{"formula": "2H-AlN", "case": "Zr(Al)-O(N) pair, charge 0, spin 1, about Cs symmetry, nucleus: Al with 4 N at 1.84 to 1.90 Å, 3.26 Å from the atom with the most spin, mean of 2 alike", "xc": "PBEsol on HSE06 geometries", "remark": "the ground state is unsure; the sign means little, as η is near 1", "e²qQ/h of ²⁷Al [MHz]": -2.42}
{"formula": "alpha-Al2O3", "case": "Pt(i) center, charge +1, spin 1/2, about C1 symmetry, nucleus: Al with 4 O at 1.75 to 1.95 Å and 1 Pt at 2.19 Å, 2.19 Å from the atom with the most spin", "xc": "DD-PBE0 on HSE06 geometries", "e²qQ/h of ²⁷Al [MHz]": -12.9, "N↑ − N↓ in the atom's Voronoi cell [electrons]": -0.018}
{"formula": "α-quartz SiO2", "sg": "P3221, no. 154", "case": "Na(i)-Al(Si) pair, charge -1, spin 1/2, about C1 symmetry, nucleus: Al with 4 O at 1.71 to 1.78 Å, part of the defect, 3.24 Å from the atom with the most spin", "xc": "PBEsol on HSE06 geometries", "remark": "this charge is never the stable one", "e²qQ/h of ²⁷Al [MHz]": 6.50, "N↑ − N↓ in the atom's Voronoi cell [electrons]": 0.002}
{"formula": "hexagonal GeO2", "case": "Hf(Ge)-Al(Ge) pair, charge 0, spin 1/2, about C1 symmetry, nucleus: Al with 4 O at 1.71 to 1.81 Å, part of the defect, 1.81 Å from the atom with the most spin", "xc": "PBEsol on HSE06 geometries", "remark": "HSE06, which gave the structure, may spread the hole too far", "e²qQ/h of ²⁷Al [MHz]": 12.4, "N↑ − N↓ in the atom's Voronoi cell [electrons]": -0.009}
{"formula": "zircon-type HfSiO4", "case": "H(i)-Al(Si) pair, charge +1, spin 1/2, about C1 symmetry, nucleus: Al with 4 O at 1.68 to 1.81 Å, part of the defect, 1.81 Å from the atom with the most spin", "xc": "PBEsol on HSE06 geometries", "e²qQ/h of ²⁷Al [MHz]": -17.6, "N↑ − N↓ in the atom's Voronoi cell [electrons]": -0.002}